Calculated properties

crystal  symmetry  system  functional  shortest Ru-Cu distance [Å]  displacement of Ru off the lattice site [Å]
Cu  Fm-3m  pair of substitutional Mn and Ru atoms on the Cu sublattice, supercell of 108 sites, pair distance 2.50 Å, ideal sites 2.53 Å apart, 4 shared host neighbours  r2SCAN meta-GGA  2.56  0.01